compound	symmetry	system	method	remark	result
wurtzite-structure ZnS with 4.17% of its cation sites occupied by Mg	-	zero external stress, single Zn46Mg2S48 SQS cell, lowest-lying free (unconstrained) switching path found, 48-f.u. cell	HSE06 on r2SCAN+rVV10 geometries	not checked against measurements	switching barrier 70.2 meV per formula unit
Al2O3-covered Si(001)	-	O atom (bonded to 2 Si at 1.72 to 1.75 Å and 1 Al at 1.99 Å; 5.5 Å from the defect's centre; 0.1 Å into the amorphous Al2O3 from the interface) at interstitial H (charge +1; 1.5 Å into the amorphous Al2O3 from the interface) in a stack	PBEsol ΔSCF on HSE06 geometries	atoms' shifts narrowly missed their lab check; one small model of the interface	core-level O 1s binding-energy shift (relative to the same atom without the defect) 0.27 eV; initial-state part of the O 1s shift (relative to the same atom without the defect) 0.27 eV; final-state (screening) part of the O 1s shift (relative to the same atom without the defect) 0.00 eV
amorphous In-Ga-Zn oxide (In:Ga:Zn = 2:1:2)	-	In atom (bonded to 6 O; to 5 O without the defect; 2.68 Å from the defect) at interstitial H (charge +1; as a hydroxyl; nearest metals Ga at 2.5 Å, Ga at 2.5 Å, Zn at 2.6 Å, In at 2.7 Å and In at 2.7 Å)	HSE06 on r2SCAN geometries	such values missed their lab check, which had only other elements; a learned potential made the glass; includes a lasting rearrangement of the glass	quadrupole coupling C_Q of ¹¹⁵In 188 MHz
orthorhombic Pca2₁ Hf0.5Zr0.5O2	-	epitaxial constraint: polar phase (101), biaxial strain -3%, orientation of lowest energy for this phase, 1 SQS, Hf16Zr16O64	HSE06 on r2SCAN+rVV10 geometries	not checked against measurements	theoretical band gap 5.77 eV
body-centered cubic Nb	-	v_Nb-mediated Ta_Nb diffusion, path: the lowest for long-range travel	RPBE	an unconfirmed saddle	migration barrier 0.59 eV
amorphous InGaZnO4 quenched at 270 K/ps	-	O atom (of a hydroxyl; neighbours In at 2.15 Å (which has 5 O), Zn at 2.30 Å (5 O), In at 2.42 Å (5 O); H at 0.974 Å; 0.97 Å from the defect) at interstitial H (charge +1; as a hydroxyl; nearest metals Zn at 2.6 Å, In at 2.6 Å, In at 2.7 Å, Zn at 2.9 Å and Ga at 3.2 Å), 1 eV smearing, energy calibration from the experimental ZnO peak position	LAK with a full core hole on r2SCAN geometries	such values missed their lab check; a learned potential made the glass; includes a lasting rearrangement of the glass	onset of the O K-edge absorption (where the cross-section reaches 0.25 Mb) 532.99 eV; centroid of the O K-edge absorption (over 528 to 548 eV) 539.04 eV; peak energy of the O K-edge absorption (1st of 2 peaks) 536.3 eV; peak energy of the O K-edge absorption (2nd of 2 peaks) 539.2 eV
nucleophilic cleavage of the Si–O bond in Si(OH)3-OH by aqueous F⁻	-	4 additional explicit water molecules, 1 M etchant, associative mechanism	PBE0-D3(BJ)/SMD//B3LYP-D4	this method missed its lab check	Gibbs energy of the reactant complex relative to the separated reactants (25 °C) -1.4 kJ/mol; Gibbs energy of the first transition state relative to the separated reactants (Si-F forms, 25 °C) 37.7 kJ/mol; Gibbs energy of the intermediate relative to the separated reactants (adduct, 25 °C) 27.5 kJ/mol; Gibbs energy of the second transition state relative to the separated reactants (Si-O breaks and H transfer, 25 °C) 68.8 kJ/mol; Gibbs energy of the product complex relative to the separated reactants (25 °C) 16.9 kJ/mol
rhombohedral Bi3SbTe6	R-3m	B_Te defect, ordered compound, not a random alloy, Wyckoff site 3a, 6 × Bi at d_avg = 3.26 Å, Δμi = 0 for every element i (relative to the pure element)	HSE06	not checked against measurements	formation energy with Fermi level at valence band top (charge +1) 3.60 eV; formation energy with Fermi level at valence band top (charge -3) 5.23 eV